Within optB88-vdW, MgN4Si2Zn (Pc) (remark: doubtful: it includes the strain energy of another functional's geometry) is found to have a formation energy per atom of -1.16 eV/atom. Within PBEsol+D3(BJ), Na2BrCl (P4/mmm) is found to have a cell volume per atom of 22.9 Å³/atom.